First-principles data

PW91 predicts that Pb2SnS3 in P-3m1 (at 2 GPa) has a theoretical VBM–CBM gap of 0.0 eV.
GGA-PBE gives Ir5CoAl6 in Cmmm (-1% uniaxial strain along [100]) a magnetic moment of 0.1 Bohr magnetons per atom.
MACE-MPA-0 (machine-learned potential) gives LaCeH6 in R-3m a mean atomic volume of 10 Å3/atom.
rev-vdW-DF2 predicts that ZnO in P4/mmm (-1% biaxial strain in the (001) plane) has a strain energy of 4.856 meV per atom and a ⟨σ∥⟩ (tension positive) of -5.298 GPa.
r²SCAN predicts that Si7C3Ge4 in Imm2 (at 10 GPa) has an average DOS within approximately ±0.4 eV of the Fermi level of 0.097 states/eV per atom.
DFT-LDA gives TiNbSi2 in Pmmm an average DOS within approximately ±0.2 eV of the Fermi level of 0.579 states/eV per atom, a mean Fermi velocity ⟨vF⟩ of 4.808 10⁵ m/s, a modulus of rigidity (Hill average) of 65.51 GPa, an aggregate Young's modulus Y (VRH) of 173.3 GPa, a ν_VRH of 0.323 and a longitudinal wave speed cL in a polycrystal of 6.684 km/s.
PBE+D3(BJ) predicts that WReS4 in P-6m2 has an E_form of -0.7 eV/atom.
GGA-PBE predicts that Mn2FeNi9 in Cmmm (+2% equibiaxial strain in (001)) has a magnetic moment of 1.3 Bohr magnetons per atom.
GGA-PBE gives Ga4Sb2AsP in P-42m (on the lattice of In4Sb2AsP) a theoretical VBM–CBM gap of 0.0 eV.
GGA-PBEsol predicts that Y3Al2InN6 in P31m has an ε(0) of 13.
GGA-PBE predicts that YSc2In2N5 in R-3m ((0001) biaxial strain, ε∥ = +1.6%, ε⊥ = 0) has a theoretical VBM–CBM gap of 0.8 eV.
LAK predicts that Bi2ScAlO6 in P4/mmm has a theoretical lowest direct bandgap of 1.559 eV.